Simulation summary

Q: What does r²SCAN give for Mn_Ni in L10 NiFe (1 out of 16)?
A: The cell length a is 2.516 Å, the lattice constant c is 3.567 Å, the avg. dopant–NN distance (12 neighbors) is 2.567 Å and the ΔV_atom/V_atom is 1.143 %.

Measurements on MnSi2 (phase not stated) find a density of 5.24 g/cm³ (286 K).
Task: estimate the GGA-PBEsol result for MnSi2 (manganese disilicide) in I4/mmm.
Answer: cell length a 3.072 Å, lattice constant c 7.316 Å, crystal density 5.344 g/cc, nearest-neighbor distance averaged over all atoms 2.411 Å and avg. distance from Si to its 10 NNs 2.484 Å